{"formula": "Si0.5Ge0.5(100)-(2×1), with one H on each dimer atom, after adsorbing 13.1 O per nm²", "case": "1.23 nm² cell", "xc": "r²SCAN+rVV10", "remark": "a rebuilt layer, which a real surface needn't reach; one random arrangement of the alloy; this method missed its lab check on level shifts", "valence band edge of the top half of the slab, referenced to the vacuum level [eV]": -5.17, "CBM of the slab's upper half vs. vacuum [eV]": -3.76}
{"formula": "restructured amorphous Si₃N₄ surface bearing NH₂ and NH following uptake of 5.2 HCl per nm²", "case": "surface area of 1.16 nm² per cell", "xc": "r²SCAN+rVV10", "remark": "a rebuilt layer, which a real surface needn't reach; one patch of a glass that a learned potential made", "valence band edge of the top half of the slab, referenced to the vacuum level [eV]": -5.65, "CBM of the slab's upper half vs. vacuum [eV]": -1.35}
{"formula": "initially bare bixbyite In₂O₃(111) surface at an adsorbed HBr coverage of 5.1 nm⁻²", "case": "surface area of 1.78 nm² per cell", "xc": "HSE06//r²SCAN+rVV10", "remark": "a rebuilt layer, which a real surface needn't reach", "valence band edge of the top half of the slab, referenced to the vacuum level [eV]": -7.66, "CBM of the slab's upper half vs. vacuum [eV]": -4.60}
{"formula": "rearranged F-bearing amorphous Al₂O₃ surface at an adsorbed HF coverage of 7.2 nm⁻²", "case": "surface area of 1.11 nm² per cell", "xc": "r²SCAN+rVV10", "remark": "a rebuilt layer, which a real surface needn't reach; one patch of a glass that a learned potential made", "valence band edge of the top half of the slab, referenced to the vacuum level [eV]": -8.41, "CBM of the slab's upper half vs. vacuum [eV]": -2.88}
{"formula": "HF/a-HfO₂ (coverage 10.0 nm⁻², clean starting surface)", "case": "surface area of 1.20 nm² per cell", "xc": "r²SCAN+rVV10", "remark": "a rebuilt layer, which a real surface needn't reach; one patch of a glass that a learned potential made", "valence band edge of the top half of the slab, referenced to the vacuum level [eV]": -7.03, "CBM of the slab's upper half vs. vacuum [eV]": -2.65}
{"formula": "initially clean monoclinic ZrO₂(-111) with 10.5 HBr per nm² adsorbed", "case": "surface area of 1.33 nm² per cell", "xc": "HSE06//r²SCAN+rVV10", "remark": "a rebuilt layer, which a real surface needn't reach", "valence band edge of the top half of the slab, referenced to the vacuum level [eV]": -8.10, "CBM of the slab's upper half vs. vacuum [eV]": -4.43}
{"formula": "initially bare amorphous InGaZnO4, after adsorbing 7.7 HBr per nm²", "case": "1.16 nm² cell", "xc": "r²SCAN+rVV10", "remark": "a rebuilt layer, which a real surface needn't reach; one patch of a glass that a learned potential made", "valence band edge of the top half of the slab, referenced to the vacuum level [eV]": -7.04, "CBM of the slab's upper half vs. vacuum [eV]": -6.04}
{"formula": "fluorinated rutile SnO₂(110) (4.7 terminal F/nm², 4.7 bridging F/nm²)", "case": "surface area of 1.29 nm² per cell", "xc": "r²SCAN+rVV10", "remark": "sensitive to the slab's thickness", "valence band edge of the top half of the slab, referenced to the vacuum level [eV]": -9.94, "CBM of the slab's upper half vs. vacuum [eV]": -7.77}